Simulation summary

r2SCAN predicts that 2H-SiC [P63mc] has an enthalpy of formation of -0.29 eV atom⁻¹. As measured, SiC (cubic, beta, F-43m) has a formation enthalpy of -65.3 kJ/mol, or -0.338 eV/atom (298.15 K).
r2SCAN predicts that Pd7Sc2Nb12Mo8Se8S32 [R3m] (no spin) has a crystallographic density D_x of 5.62 g cm⁻³, an atomisation energy per atom of 5.02 eV atom⁻¹ and a density of states at the Fermi level of 0.281 per eV per atom.
r2SCAN gives MnZn15Ge16As24P8 [P1] a maximum atomic magnetic moment μ_max of 4.02 Bohr magnetons, a magnetization of 0.00 T and a lowest energy among non-FM spin configurations, referenced to FM of -3 meV per magnetic atom.
r2SCAN gives NaSc6Hf7N14 [R-3] a volume of 11.5 Å3/atom.
r2SCAN+rVV10 gives CsRbLiGaAs2(010) surface [Cmce] a χ (semilocal DFT) of 0.22 eV and a VBM depth below vacuum (semi-local functional) of 1.39 eV.
r2SCAN+rVV10 predicts that In4Se5S [I-4m2] has an enthalpy of formation of -0.68 eV atom⁻¹.
r2SCAN gives Ta2CuN [P6_3/mmc] a total magnetic moment per atom of 0.00 μB per atom.
HSE06, as a correction to r2SCAN+rVV10 gives CsYZnTe3(010) surface [Cmcm] a HSE06 ionisation potential (IP) of 3.07 eV and an E_vac − E_CBM (HSE06, most stable face) of 0.96 eV.